{"compound": "bare NiSi(010), in the setting Pnma, whose b is the shortest axis", "system": "P atom (in PH2; bonded to 2 H, and to 2 Si of the surface) of reacted PH3 (split into PH2 (on Si) and H (on Si)), coverage 0.89 per nm²", "method": "PBEsol ΔSCF on r2SCAN+rVV10 geometries", "remark": "its lab check passed, but had no case like this; the thin slab distorts; the surface is metastable, as it has a lower form; other products may be lower", "BE(P 2p3/2) relative to the Fermi edge with single-line experimental calibration [eV]": 130.28}
{"compound": "fully strained In0.5Ga0.5As epilayer on InP(001)", "system": "mean line of the regular P atoms inside the InP in a stack", "method": "r2SCAN ΔSCF on HSE06 geometries", "remark": "one small model of the interface; the alloy is an ordered stand-in", "P 2p3/2 core-level energy below the In0.5Ga0.5As valence band maximum, with one-point calibration to experiment [eV]": 128.21}